Calculated properties

compound & space group & system & functional & remark & result \\
\hline
Sr2MgReO6 & Fm-3m & - & PBEsol & doubtful & density of states within about 0.4 eV of the Fermi energy 0.370 states/eV per atom; DOS spin polarization near E_F 3.99 % \\
tetragonal Al2Fe6C & P4/mmm, tetragonal & - & PBEsol & - & density of states within about 0.4 eV of the Fermi energy 0.840 states/eV per atom; DOS spin polarization near E_F -40.69 %; maximum spin magnetic moment on a single atom 2.210 μ_B \\
cubic InMn3C & Pm-3m, cubic & - & WC & - & density of states within about 0.4 eV of the Fermi energy 0.925 states/eV per atom; DOS spin polarization near E_F -30.73 %; maximum spin magnetic moment on a single atom 1.377 μ_B \\
tetragonal BiY2O2 & I4/mmm, tetragonal & neutral yttrium-site vacancy, calculated in a cell of 25 atoms & r2SCAN+D3(BJ)-ATM & - & density of states within about 0.4 eV of the Fermi energy 0.225 states/eV per atom \\